First-principles data

Calculations on a single Cu adatom at a B-type step on Cu(111) with 50% Sn in the edge row, at every other site with transition-state theory on PBEsol with r2SCAN+rVV10's prefactor (remark: the same calculation in r2SCAN+rVV10 missed its lab check on barriers; the adatom is metastable, as it's lower once it enters or rearranges the surface; the added element's arrangement is assumed) yield a rate per path of descending the step by a hop (25 °C) of 36 s⁻¹, a rate per path of descending the step by a hop (100 °C) of 5600 s⁻¹, a rate per path of descending the step by a hop (250 °C) of 1.7e+06 s⁻¹ and a rate per path of descending the step by a hop (400 °C) of 4.2e+07 s⁻¹.